First-principles data

| Compound | System | Theory | Remark | Reaction energy to the adsorbed products, relative to the separated reactants [eV] |
|---|---|---|---|---|
| pristine (100) surface of TiN | reaction MoCl5 → MoCl5* (between the inhibitors) at a full inhibitor layer of 1,2-ethanedithiol (bound by ethanedithiol → C2H5S2* + ½ H2; 3.4 per nm²), 1.78 nm² of surface per supercell | optB88-vdW//r2SCAN+rVV10 | not checked against measurements; other bonds change too; the inhibitors move aside, over an unknown barrier; the reference layer relaxed to a lower form | -2.44 |